Crystal, Case, Method, Transition-state Bader charge of the reacting In atom [e], Transition-state Bader charge of the reacting F atom [e], Transition-state Bader charge of the reacting Si atom [e], Transition-state Bader charge of the reacting N atom [e]
fluorinated (111)-oriented slab of bixbyite In2O3 with 3.4 × 10¹⁴ fluorine atoms per cm², "ligand transfer F* + Si(CH3)3(NMe2) → NMe2* + SiF(CH3)3, which hands NMe2 to a top In atom (originally bonded to 3 O and 3 F), surface unit cell of 1.78 nm²", r2SCAN+rVV10, 1.89, -0.88, 2.98, -1.22